crystal, symmetry, case, method, result, expt.
Pt5Au, P4/mmm, -, MACE-MPA-0 (machine-learned potential), formation energy 0.0 eV per atom, -
In4GaN3As2, "R3m, no. 160", -, PET-MAD-S 1.6 (machine-learned potential), lowest optical phonon at the zone centre (negative if imaginary) 31.44 cm⁻¹, -
Sr2PtAu3, R-3m, -, DFT (PBEsol), formation energy -0.7 eV per atom, -
LaIn2Ge2, P-3m1, -, BEEF-vdW, volume 27 Å³ per atom, -
BaPtZnIn, "R3m, no. 160", uniaxial [0001] strain of +0.75%, DFT (r2SCAN), lattice constant a 4.500 Å; lattice constant c 18.32 Å; density 7.946 g/cm³; mean distance to the nearest neighbour 2.885 Å; shortest distance from Pt to its first shell of neighbours 2.598 Å; longest distance from Pt to its first shell of neighbours 2.824 Å, -
Ti2Re, P-3m1, -, rev-vdW-DF2, volume 16 Å³ per atom, -
Cu2Ga2SeTe3, "C2, no. 5", -2.4% biaxial strain parallel to (001), DD-r2SCANH, calculated band gap 1.3 eV, -
Ca2MgO3, "Immm, no. 71", 3 GPa, DFT (r2SCAN), lattice constant a 3.213 Å; lattice constant b 4.638 Å; lattice constant c 9.724 Å; density 3.494 g/cm³; mean distance to the nearest neighbour 2.227 Å; shortest distance from O to its first shell of neighbours 2.177 Å, -
TaWS4, "P-6m2, no. 187", -, rVV10, density of states within about 0.2 eV of the Fermi level 0.416 states/eV per atom; shear modulus (Hill average) 33.81 GPa; Young's modulus (Hill average) 85.12 GPa; Poisson's ratio (Hill average) 0.259, -
Ag2ZnSiTe4, I-4, -, hybrid DFT (HSE06), mean electron effective mass 0.13 electron masses, -
BeO, P42/mnm, "+2% uniaxial strain along [110], other dimensions held", MN15, "calculated smallest direct gap 10.53 eV; energy relative to the unstrained cell 3.054 meV/atom; uniaxial stress, positive in tension 7.242 GPa", unstrained BeO (P63mc): band gap = 10.4 eV
Nb2PdNiZn2In2, "P-4m2, no. 115", -, DFT (PBEsol), bulk modulus 146 GPa, -